Computed values

We ran RPBE on Ru/Mo(110) (single adatom, 3% biaxial compression) (remark: the same calculation in r2SCAN+rVV10 missed its lab check on metal adatoms) and found that its adsorption energy from the free atom (negative if bound) is -5.741 eV.
When the gas-phase reaction Al(hfac)Cl2 → Al(hfac)Cl + Cl (hfac: hexafluoroacetylacetonate) is calculated with r2SCAN+rVV10//PBE0-D3(BJ) (remark: not checked against measurements), the reaction enthalpy at 298 K is 437.7 kJ/mol.
When WF6 adsorbed on a full inhibitor layer of bis(dimethylamino)dimethylsilane (bound by SiMe2(NMe2)2 → SiC4H12N* + C2H6N*; 1.1 per nm²) on bare TiN(100) (1.78 nm² cell) is calculated with rev-vdW-DF2//r2SCAN+rVV10 (remark: not checked against measurements), the molecular adsorption energy (negative if bound) is -2.68 eV.
We ran DFT-HSE06 on V(Al)-Cl(O) in alpha-aluminum(III) oxide [R-3c] (charge +1, spin 1/2, about C1 symmetry, nucleus: Cl with 1 O at 1.67 Å and 2 Al at 2.55 to 2.57 Å, part of the defect, 2.26 Å from the atom with the most spin) (remark: the ground state is unsure; the isotropic part lacks core polarization; in a test radical the isotropic part was over 25% off the all-electron value) and found that its principal ³⁵Cl hyperfine value (smallest in size) is 47.5 MHz, its principal ³⁵Cl hyperfine value (middle in size) is 51.1 MHz and its principal ³⁵Cl hyperfine value (largest in size) is 166 MHz.
We ran HSE06 on r2SCAN geometries on a Zn atom (bonded to 5 O at 1.96 to 2.34 Å) in amorphous In-Zn oxide (In:Zn = 1:2) (defect-free, quenched sample 2) (remark: such values missed their lab check; a learned potential made the glass) and found that its quadrupole coupling C_Q of ⁶⁷Zn is -18.7 MHz.
We ran rev-vdW-DF2 on cyclo[C(CHCH3)CHCHCHCH] adsorbed on Si-terminated IrSi(011) (axes b < a < c) (remark: this method missed its lab check) and found that its adsorption energy (negative if bound) is -2.26 eV and its formation energy (against CH4(g) and H2(g)) is 6.02 eV.
When a-Al2O3/a-InGaZnO4 interface with a nearby oxygen vacancy (0.2 Å into the amorphous InGaZnO4 from interface 1, total charge +1, reaction: H in the O vacancy → the vacancy + H on a nearby anion) is calculated with r2SCAN + transition-state theory with a kT/h prefactor (remark: one path at one site in one model; not checked against measurements), the log10 of the zero-point-corrected forward rate per second (at 125 °C) is -6.7 and the log10 of the zero-point-corrected forward rate per second (at 400 °C) is 1.5.
When the reaction Cl* + H* → HCl(g) (recombinative desorption) at the two atoms of one dimer (Si-Cl and Si-H) on hydrogen-covered Si(001)-(2×1) surface, apart from the reaction site, with one carbon atom directly underneath that site (surface supercell of 2.36 nm²) is calculated with HSE06-D3(BJ)//r2SCAN+rVV10 (remark: r2SCAN+rVV10 missed its lab check on barriers; no saddle was found), the activation barrier is 3.16 eV.
When the reaction O-H* + Hf(NMe2)4 → O-Hf(NMe2)3* + HNMe2 (Hf(NMe2)4 = tetrakis(dimethylamido)hafnium) at a full inhibitor layer of 3-hexyne (bound by hexyne + H* → C6H11*; 2.8 per nm²) on Cu2O(100) surface bearing 5.6 bridging OH groups per nm², representing the native oxide of copper (1.43 nm² periodic slab, gas held at 10 Pa) is calculated with transition-state theory on optB88-vdW//r2SCAN+rVV10 (remark: not checked against measurements; with estimated vibrations), the log10 of the net rate per site in s⁻¹, ignoring competing reactions (150 °C) is -20.9, the log10 of the net rate per site in s⁻¹, ignoring competing reactions (250 °C) is -18.0 and the log10 of the net rate per site in s⁻¹, ignoring competing reactions (350 °C) is -15.9.
We ran a collision-limit estimate on ωB97M-V//PBE0-D3(BJ) with Lindemann falloff on the gas-phase reaction MoOF2 → MoF2 + O (remark: not checked against measurements) and found that its log10 of an upper bound on the rate constant in s⁻¹ (300 °C, in 100 Pa of N2) is -44.5.
When CaPdIn4 [Cmcm] (r2SCAN structure, axes a < c < b) is calculated with PBEsol + Boltzmann transport with a constant mean free path (remark: the same calculation in r2SCAN missed its lab check), the ordinary weak-field Hall coefficient at 295 K (negative if electron-like) (field along a) is 1.55 ×10⁻¹⁰ m³/C, the ordinary weak-field Hall coefficient at 295 K (negative if electron-like) (field along b) is 0.675 ×10⁻¹⁰ m³/C, the ordinary weak-field Hall coefficient at 295 K (negative if electron-like) (field along c) is 3.02 ×10⁻¹⁰ m³/C and the ordinary weak-field Hall coefficient at 295 K (negative if electron-like) (averaged over directions) is 1.75 ×10⁻¹⁰ m³/C.
When a Zn atom (neighbours O at 1.89, 1.96, 2.06 and 2.15 Å; nearest metal Zn at 2.69 Å; 4.09 Å from the defect) at interstitial H (charge 0; as H on metal; nearest metals Zn at 1.6 Å, Zn at 1.7 Å, Zn at 2.6 Å, Zn at 2.7 Å and Ga at 3.3 Å) in amorphous Ga-Zn-O with Ga:Zn = 1:5 is calculated with LAK on r2SCAN geometries (remark: a learned potential made the glass; the structure isn't a minimum in HSE06; this form is never the stable one in HSE06), the net s spin on the atom (in its PAW sphere) is -0.003 electrons, the net p spin on the atom (in its PAW sphere) is -0.002 electrons and the net d spin on the atom (in its PAW sphere) is 0.018 electrons.
We ran DFT-r2SCAN on ZrO2 in the polar orthorhombic Pca2_1 structure doped with Ge at 3.12% of cation sites and containing uncompensated O vacancies at 1.56% of O sites (stress-free, Zr31GeO63 SQS supercell, one configuration) (remark: not checked against measurements) and found that its mean static permittivity (at fixed strain) is 26.1, its mean optical permittivity is 5.06, its static permittivity along the long axis a (at fixed strain) is 22.9, its static permittivity along b (at fixed strain) is 27.4 and its static permittivity along the polar axis c (at fixed strain) is 27.9.
When the elementary step Ta(CH3O)(NH)(ad) → Ta(CH3O)(ad) + NH(ad) on ε-TaN(10-11) terminated by N atoms is calculated with RPBE//rev-vdW-DF2 (remark: the saddle has no imaginary mode on a rigid slab), the activation barrier from the adsorbed reactant is 0.87 eV.
We ran PW6B95-D3(BJ)//ωB97X-D3(BJ) on an intermediate of the gas-phase ligand exchange Rh(CH2CHCHCH2)Cp + AlCl3 → Rh(CH2CHCHCH2)Cl + AlCpCl2 (spin singlet, original and newly formed bonds coexisting) (remark: not checked against measurements) and found that its enthalpy at 298 K relative to the separated reactants is -31.8 kJ/mol.
When the initial uptake of tricarbonyl(trimethylenemethane)ruthenium after the inhibitor pentanenitrile (100 Pa; a full layer wherever it stays) on bare Ru(0001) versus amorphous SiO2 with 4.1 OH per nm² (precursor at 10 Pa) is calculated with transition-state theory on rev-vdW-DF2//r2SCAN+rVV10 (no better than guessing on published processes) (remark: this method missed its lab check on sticking probabilities; first steps on ideal surfaces, not a film's selectivity; one patch of a glass that a learned potential made; the limits are for a further step that takes 1 s or no time; the reference surface relaxed to a lower form; the slab has a lower form; this approach missed its lab check on selectivity; uptake on Ru(0001) is rough), the lower limit of log10 of the uptake rate on Ru(0001) over that on SiO2 (250 °C) is -2.7, the lower limit of log10 of the uptake rate on Ru(0001) over that on SiO2 (350 °C) is -2.1, the upper limit of log10 of the uptake rate on Ru(0001) over that on SiO2 (250 °C) is -0.3 and the upper limit of log10 of the uptake rate on Ru(0001) over that on SiO2 (350 °C) is 1.9.
When the second transition state in the aqueous cleavage of the Si-O bond of Si(OSiH3)2F-OSiH3 (a cluster model of SiO2) by water (helped by F⁻) (3 further explicit waters, etchant at 1 mol/L, associative path; at this point: 2 H transfers) is calculated with ωB97M-V/SMD//B3LYP-D4, the Si-O Wiberg bond order (bond to the leaving group) is 0.69, the intrinsic atomic orbital charge on the central Si is 1.89 e and the intrinsic atomic orbital charge on the leaving O is -1.02 e.
When RuO4 adsorbed on a full inhibitor layer of 2,2,6,6-tetramethyl-3,5-heptanedione (enol) (bound by Hthd + NH2* → C11H19O2* + NH3; 1.7 per nm²), less one molecule per cell, on amorphous Si3N4 with 4.3 NH2 and 4.3 NH per nm² (1.16 nm² cell) is calculated with HSE06-D3(BJ)//r2SCAN+rVV10 (remark: not checked against measurements; one patch of a glass that a learned potential made; the reference layer relaxed to a lower form; the slab has a lower form), the molecular adsorption energy (negative if bound) is -0.72 eV.
We ran r2SCAN on HSE06 geometries on V(B) in c-boron nitride (charge -2, spin 1/2, about C3v symmetry, nucleus: N with 3 B at 1.47 to 1.48 Å, 2.77 Å from the atom with the most spin, mean of 3 alike) and found that its quadrupole coupling eQVzz/h of ¹⁴N is -2.94 MHz and its net spin on the atom (in its Voronoi cell) is 0.060 electrons.
When the formation of the WF⁺/F⁻ ion pair in electron collisions with free WF2 molecules is calculated with PBE0-D3(BJ)//ωB97X-D3(BJ) (remark: not checked against measurements; a ground state's spin is unsure), the thermochemical threshold energy at 0 K is 10.88 eV.
When the C interstitial at the coincidence-lattice interface between tetragonal WSi2(110) and Si-terminated 3C-SiC(111) (lowest-energy site, one solute atom per 0.71 nm², 4:9 surface unit cell match, twist angle 0.2°, SiC strain -1.7% and -2.5%) is calculated with DFT-r2SCAN (remark: an idealized interface, with no sites tried inside the SiC), the shortest C-Si distance from the solute is 1.81 Å, the shortest C-W distance from the solute is 2.38 Å, the Bader charge of the C solute is -2.61 e and the Voronoi volume of the C solute is 10.6 Å³.
When a stack of α-In2Se3 (fourfold side down), α-In2Se3 (fourfold side up) and α-In2Se3 (fourfold side down) (bottom to top) in AbBcA BaCcB CaAbC stacking (stacking sequence read from the bottom up, capital letters denote anions) is calculated with r2SCAN+rVV10 (remark: not checked against measurements), the share of the conduction band minimum on layer 2 from the bottom is 44 % and the share of the conduction band minimum on layer 3 from the bottom is 43 %.
When the reaction SiCl3* → SiCl2* + Cl* on Si-terminated ZrSi2(021) (axes c < a < b) is calculated with RPBE//rev-vdW-DF2 (remark: the barrier may be too low, as DFT didn't follow the whole path), the activation barrier from the adsorbed reactant is 0.50 eV.
We ran rev-vdW-DF2 on dissociation of adsorbed AlH(CH3)2Cl into Al(CH3)2Cl* and H* on Al-terminated Al3Ta(110) (remark: this method puts whole depositions too far uphill) and found that its reaction energy (each species adsorbed separately) is 0.06 eV.
When an O atom (bonded to 1 In, 1 Ga and 1 Zn; 3.03 Å from the defect) at an O vacancy (charge 0; the missing O was bonded to 2 In, 1 Ga and 1 Zn; nearest metals In at 2.1 Å, Zn at 2.2 Å, In at 2.3 Å, Ga at 2.4 Å and Zn at 3.3 Å) in amorphous InGaZnO4 is calculated with DFT-r2SCAN (remark: such values missed their lab check; a learned potential made the glass), the quadrupole coupling C_Q of ¹⁷O is 4.47 MHz and the field-gradient asymmetry η is 0.33.
We ran ωB97M-V//ωB97X-D3(BJ) on the gas-phase dissociative electron attachment e⁻ + InMe2(AsH3) → InMe(AsH3) + CH3⁻ (remark: not checked against measurements) and found that its thermochemical threshold energy at 0 K is 1.11 eV.
We ran HSE06+rVV10 on r2SCAN+rVV10 geometries on one Sb atom on free-standing graphene with a six-atom hole (one ring) whose 6 rim atoms each carry one F (remark: the same calculation in r2SCAN+rVV10 missed its lab check; the highest hop lies on one face, not in the crossing) and found that its energy relative to the free atom (at the transition state for passing through) is 1.72 eV and its energy relative to an adatom on the pristine sheet (at the transition state for passing through) is 1.91 eV.
We ran r2SCAN+rVV10 on Bi-substituted rutile TiO2 (12-f.u. supercell, 2 Bi_Ti, 1 oxygen vacancy) (lowest-energy config. found, stress = 0, SG Pm, ideal rutile axes a ≤ b) (remark: not checked against measurements; the rutile cell is partly reconstructed; the rutile cell can't hold a distortion that may lower it; its symmetry isn't settled) and found that its lattice constant a is 4.646 Å, its lattice constant b is 4.646 Å, its lattice constant c is 3.152 Å, its volume per formula unit is 33.74 Å³ and its largest deviation of a cell angle from 90° is 4.4 degrees.
We ran DFT-r2SCAN on an O atom (bonded to 1 In and 3 Ga; to 1 In and 2 Ga without the defect; 2.91 Å from the defect) at an O vacancy holding two H (charge 0; as two H on metals; the missing O was bonded to 3 Ga; nearest metals Ga at 1.8 Å, Ga at 2.0 Å, Ga at 2.4 Å, Ga at 2.8 Å and Zn at 3.2 Å) in amorphous indium gallium zinc oxide with an atomic ratio of In:Ga:Zn = 1:4:1 (remark: not checked against measurements; a learned potential made the glass; with the core hole its sign may differ) and found that its initial-state O 1s binding-energy shift (relative to its element's mean in the defect-free film) is -0.25 eV and its initial-state O 1s binding-energy shift (relative to the same atom without the defect) is 0.11 eV.
We ran ωB97M-V//ωB97X-D3(BJ) on the gas-phase dissociative electron attachment e⁻ + BCl2(NHtBu) → BCl(NHtBu) + Cl⁻ (remark: not checked against measurements) and found that its thermochemical threshold energy at 0 K is 1.63 eV.
We ran DD-RSH-CAM on Hf(Zr) in zirconium(IV) oxide [P42/nmc] (remark: spin-orbit coupling matters here, and is left out; less sure for a partly filled d or f shell; the carriers may be the host's own; a charge may not be stable) and found that its transition level above valence band (+2/0) is 2.02 eV and its transition level below conduction band (+2/0) is 4.65 eV.
We ran ωB97X-D3(BJ) on the reactant complex of the gas-phase reaction Hf(N(CH3)2)4 + SiH(NH2)3 → HfH(N(CH3)2)3 + Si(NH2)3(N(CH3)2) (singlet; second reactant: a molecular model of a hydride on nitride; surface modeled: silicon nitride) and found that its Si-N distance (bond that the reaction forms) is 1.84 Å and its Si-N Mayer bond order (bond that the reaction forms) is 0.81.